Calculated properties

| Crystal | Space group | Method | Lowest ω_opt(Γ) (< 0 if imaginary) [cm^-1] |
|---|---|---|---|
| Mo3Cu | Immm, no. 71 | MACE-MPA-0 (machine-learned potential) | 99.27 |
| Ba2InBiO6 | R-3, no. 148 | MACE-MPA-0 (machine-learned potential) | 24.88 |